[SevenNet-0 (machine-learned potential)] WMoSb2I2 (P-6m2) (remark: doubtful: it includes the strain energy of another functional's geometry): formation energy = 0.22 eV per atom
[MACE-MPA-0 (machine-learned potential)] Y8O8STe3 (P4/mmm): formation energy = -3.06 eV per atom
[PBE] ScBi2AlO6 (R3): formation energy = -2.22 eV per atom
[WC] ScY2AlO6 (R3): formation energy = -3.59 eV per atom